First-principles data

Compound  System  Functional  Remark  a_iso(¹⁷O) [MHz]  Uniaxial hyperfine constant b of the oxygen-17 nucleus (A∥ = a + 2b) [MHz]  Quadrupolar coupling constant χ of oxygen-17 [MHz]  ∫(ρ↑ − ρ↓) dV over the atom's Voronoi cell [electrons]
anatase TiO₂  pair made of an Y-for-Ti substitution and a N-for-O substitution (Y_Ti–N_O), charge -1, spin 1/2, about C2v symmetry, nucleus: O with 3 Ti at 1.92 to 1.98 Å, 2.93 Å from the atom with the most spin, mean of 2 alike  DD-PBE0 on HSE06 geometries  this charge is never the stable one  0.26  -0.36  -1.65  -0.002